Calculated properties

| Formula | Case | Method | Remark | Molecular adsorption energy (negative if bound) [eV] |
|---|---|---|---|---|
| amorphous HfO$_{2}$ surface bearing 6.7 OH groups per nm² | HfCl4 adsorbed on a full inhibitor layer of methanethiol (bound by MeSH + OH* → CH3S* + H2O; 3.3 per nm²), less one molecule per cell,, surface cell area 1.19 nm² | optB88-vdW//r²SCAN+rVV10 | not checked against measurements; one patch of a glass that a learned potential made | -1.53 |